Calculated properties

compound & space group & system & theory & result \\
\hline
trigonal Zn$_{3}$SSe$_{2}$ & #156 & - & PBEsol & frequency of the lowest Γ-point optical mode (negative values denote imaginary frequencies) 33.64 cm-1; average lattice thermal conductivity at 300 K 13.63 W/m·K; lattice thermal conductivity perpendicular to the c axis at 300 K 14.94 W/m·K; directionally averaged lattice thermal conductivity at 300 K without isotope scattering 14.18 W/m·K \\
ZnTe & F-43m & +0.8% uniaxial strain along [111] & PBEsol & frequency of the lowest Γ-point optical mode (negative values denote imaginary frequencies) 179.4 cm-1 \\